First-principles data

compound  space group  case  method  remark  result  experiment
La6Te3SeS2  C2/m, no. 12  (010) facet, 12.9-Å-thick slab  DFT (r2SCAN)  -  WF 2.36 eV  -
NiPt6Co2  Fmmm, no. 69  neutral V_Pt center (next to 3 Co, 1 Ni and 8 Pt), 27 atoms/cell  DFT (PBEsol)  -  DOS near E_F (about ±0.4 eV) 1.195 states/eV per atom; spin polarization P close to the Fermi level -36.92 %; cell spin magnetic moment 20.37 μB; largest atomic spin magnetic moment 2.103 μB  -
Ni2ZrSi2  I4/mmm, no. 139  Ru_Si center, 1/10 substitution  HISS  -  DOS near E_F (about ±0.4 eV) 0.360 states/eV per atom  -
Cd2ZnS2Te  Cm  (010) surface, 8.3 Å film  hybrid DFT (HSE06)  -  ionization energy 6.26 eV  -
Al2TaTi3C2  P3m1, no. 156  (11-20) facet, 6.1-Å-thick slab  DFT (PBEsol)  -  specific surface energy 2.80 J/m2  -
ordered AlAs0.8Sb0.2  Cm, no. 8  neutral V_Al center (site 5 of 5), 50 atoms/cell  DFT (PBEsol)  doubtful  cell spin magnetic moment 0.198 μB; largest atomic spin magnetic moment 0.026 μB  -
ε-MoO3  -  Si_O center (site 3 of 3), 1/24 substitution  DFT-LDA  doubtful  cell spin magnetic moment 0.444 μB; largest atomic spin magnetic moment 0.039 μB  -
Ta2WMoO11  R3m  Zr substituting for Ta (site 2 of 2), 1 in 4  DSH  -  calculated largest energy gap near the Fermi level 2.310 eV; cell spin magnetic moment 1 μB; largest atomic spin magnetic moment 0.376 μB  -
Hf4Rh3Zn  I4/mmm  (100) surface, 6.9 Å film  DFT (r2SCAN)  -  average distance from each atom to its closest neighbor 2.698 Å; closest atom–atom distance 2.592 Å  -
Pt8Ta  I4/mmm, no. 139  -  DFT (PBEsol)  -  cell volume per atom 15.2 A^3/atom  -
Al3Pt4Y2Ge  P-4m2, no. 115  neutral V_Pt center (site 1 of 3), 30-site supercell, all Δμ = 0 relative to the elemental phases  DFT (r2SCAN)  -  ΔE_f 2.49 eV  -
InCsBr3  R-3, no. 148  Al_In center (site 1 of 2), 1/6 substitution  HISS  -  calculated largest energy gap near the Fermi level 1.864 eV; calculated energy gap between occupied and unoccupied states 1.864 eV  -
HgPb2F6  Immm, no. 71  (110) facet, 10.0-Å-thick slab  DFT (r2SCAN)  -  calculated E_g 3.35 eV  -
Rh3W  P6_3/mmc, no. 194  Fe_W center, 1/6 substitution  DFT (r2SCAN)  -  DOS near E_F (about ±0.4 eV) 0.701 states/eV per atom; spin polarization P close to the Fermi level 9.24 %; cell spin magnetic moment 5.077 μB; largest atomic spin magnetic moment 3.531 μB  -
InBiAg2S4  Pmn2_1, no. 31  Sn_In center, 1/4 substitution  AM05  doubtful: it includes the strain energy of another functional's geometry  ΔE_sub 0.90 eV  -
Ti5Ru4Ga  P4/mmm  Al substituting for Ga, 1 in 4  DFT (PBEsol)  -  ΔE_sub 0.21 eV  -
Al2Ga3Y  P-3m1, no. 164  (10-10) facet, 15.7-Å-thick slab  DFT (r2SCAN)  -  DOS near E_F (about ±0.2 eV) 0.316 states/eV per atom  -
Ti4N3  I4/mmm  neutral Ti vacancy (5-fold site), 35-atom cell  DFT (r2SCAN)  -  DOS near E_F (about ±0.4 eV) 0.557 states/eV per atom  -
In2GaAsSb2  I-4m2  (100) surface, 11.0 Å film  DFT (PBEsol)  -  specific surface energy 0.50 J/m2  -
Sc2PN  P4/mmm, no. 123  -  DFT-LDA  -  DOS near E_F (about ±0.4 eV) 0.097 states/eV per atom; E_mix (ref. ScN and ScP, both Fm-3m) 410.4 meV/atom  -
PtRb2C4N4  Imma, no. 74  P_N center (2-fold site), 1/16 substitution  DFT (PBEsol)  -  calculated largest energy gap near the Fermi level 2.445 eV; calculated energy gap between occupied and unoccupied states 2.445 eV  -
HgCd4SeTe4  Cm, no. 8  vanadium replacing Cd (site 4 of 4), 1/12 substitution  DFT (r2SCAN)  -  a 7.927 Å; lattice parameter b 4.564 Å; lattice constant c 18.80 Å; average distance from the dopant site to its 4 nearest neighbors 2.726 Å; relative change in volume per atom -0.665 %  -
α-TeO2  -  (101) facet, 8.1-Å-thick slab  HISS  -  calculated E_g 3.99 eV  bulk TeO2 (α, P41212): optical gap = 3.75 eV
HfPtS2Se2  P3m1  neutral Pt vacancy, 24-atom cell  r²SCAN+D3(BJ)  -  calculated largest energy gap near the Fermi level 0.418 eV; calculated energy gap between occupied and unoccupied states 0.418 eV  -